Computed values

formula & space group & case & functional & remark & volume strain ε_V [%] \\
\hline
AlB4P3As2 & R3m & at 6 GPa & DFT-r2SCAN & - & -4.127 \\
Ag2CdSe4 & I41/a & at 4 GPa & DFT-r2SCAN & doubtful: the cell's symmetry or starting geometry may have kept it from a lower structure & -6.320 \\
HgLi2Br4 & I-42m & at 1 GPa & DFT-r2SCAN & - & -6.295 \\
MgHf2Au3 & P4/mmm & at 2.5 GPa & DFT-r2SCAN & - & -2.047 \\
scheelite-type barium tungstate & - & at 6 GPa & DFT-r2SCAN & - & -7.672 \\
Pt2Hf2Se7Te & P3m1 & at 8 GPa & r²SCAN+rVV10 & - & -13.65 \\
CoPtO2 delafossite & - & at 15 GPa & DFT-r2SCAN & - & -5.052 \\
BaSrHf2O6 & R3 & at 5 GPa & DFT-r2SCAN & - & -3.971 \\
Zn2CdBe2S5 & R3m & at 4 GPa & DFT-r2SCAN & - & -4.594 \\
Cu8Ru & I4/mmm & at 9 GPa & DFT-r2SCAN & - & -4.455 \\
chalcopyrite silver aluminum sulfide & - & at 0.5 GPa & DFT-r2SCAN & - & -0.699 \\
ScSnTe & P4/nmm & at 4 GPa & DFT-r2SCAN & - & -5.484 \\